Calculated properties

1. reactant complex of the gas-phase oxidative addition NbCp(CO)3 + SiH2Cl2 → Nb(SiH2Cl)CpCl(CO)3, singlet: ωB97M-V//ωB97X-D3(BJ) (remark: not checked against measurements) enthalpy minus the summed enthalpies of the isolated reactants, all at 298 K -98.8 kJ/mol
2. homogeneous gas-phase protolytic reaction between WO(CH$_{3}$O)$_{2}$F$_{2}$ and CH$_{3}$OH producing WO(CH$_{3}$O)$_{3}$F and HF: transition-state theory with Eckart tunneling on PW6B95-D3(BJ)//ωB97X-D3(BJ) (remark: the same calculation in ωB97M-V missed its lab check on rates; overstated, as the saddle lies below the reactants) log10 of the bimolecular rate constant in cm³/(molecule·s) at 100 °C (high-pressure limit) -14.8, log10 of the bimolecular rate constant in cm³/(molecule·s) at 200 °C (high-pressure limit) -14.9, log10 of the bimolecular rate constant in cm³/(molecule·s) at 300 °C (high-pressure limit) -14.9, log10 of the bimolecular rate constant in cm³/(molecule·s) at 400 °C (high-pressure limit) -14.9